{"compound": "Zr at the [1-210](20-21) STGB in hcp Ru (tilt axis [1-210], boundary plane (20-21))", "system": "substitutional at the most compressed Ru site, one solute per 0.72 nm²", "method": "r²SCAN", "remark": "this method missed its lab check", "segregation energy relative to a substitutional site in bulk Ru (negative = favorable segregation) [eV]": 0.16}